| Formula | Space group | System | Method | Remark | Result |
|---|---|---|---|---|---|
| RbCdHg3As3 | Pmm2, No. 25 | - | MACE-MPA-0 (machine-learned potential) | doubtful: it relaxed to a cell whose proportions differ from the given one's by over 8% | formation energy -0.05 eV atom⁻¹ |
| ordered PbZr0.5Ti0.5O3 | P4mm, No. 99 | neutral lead vacancy (site 1 of 2), 30-atom cell | DFT (LDA) | - | mean outward displacement of first-shell atoms from the defect site 0.086 angstrom; largest atomic shift in the host crystal 0.189 angstrom |
| skippenite (Bi2Se2Te) | - | free-standing 2D crystal, 1 layer | HSE06@PBE | - | EA 4.55 eV |
| ordered HfSnSe1.5S2.5 | P1, No. 1 | arsenic atom occupying a sulfur lattice site (site 1 of 5), 1 in 10 | PET-OMat-S (machine-learned potential) | doubtful: it includes the strain energy of another functional's geometry | substitution energy E_sub 2.73 eV |